DFT results

## ZnMgO2 [No. 8], ordered, space group Cm, 54% unlike pairs
GGA-PBE results
density: 4.116 g/cm³
mean distance to the nearest neighbour: 1.990 Å
lattice constant a: 10.46 Å
lattice constant b: 6.584 Å
lattice constant c: 7.731 Å
β of the conventional cell: 132.5 °

## Ir3Hf2Li3B [No. 160]
GGA-PBEsol results
density: 13.16 g/cm³
mean distance to the nearest neighbour: 2.211 Å
lattice constant a: 5.657 Å
lattice constant c: 13.18 Å
mean distance from the Hf site to its first shell of neighbours: 2.799 Å

## Sc3HfN4 [No. 221], uniaxial strain ε = -1.5% along [001]
GGA-PBE results
density: 6.735 g/cm³
mean distance to the nearest neighbour: 2.222 Å
shortest distance from Hf to its first shell of neighbours: 2.222 Å
longest distance from Hf to its first shell of neighbours: 2.263 Å
mean transverse strain: 0.314 %

## LaIr3Si2 [P6/mmm]
GGA-PBE results
density: 12.52 g/cm³
mean distance to the nearest neighbour: 2.598 Å
lattice constant a: 5.658 Å
lattice constant c: 3.692 Å
mean distance from the Ir site to its 4 nearest neighbours: 2.465 Å